1. diffusion of the Si self-interstitial along the coincidence interface of B20 CoSi(001) with N-terminated TiN(111), 6:15 surface unit cells, twist angle 0°, in-plane strain in TiN of 1.5% and -2.4%: DFT (r2SCAN) (remark: this method missed its lab check; an idealized interface; the defect's lowest form includes an antisite, and might come apart; the host has moments that may be an artifact; not relaxed in its magnetic state; r2SCAN probably overstates its magnetism; the interface was relaxed in a higher electronic state) defect formation energy at the boundary minus that of the same defect in bulk CoSi -5.97 eV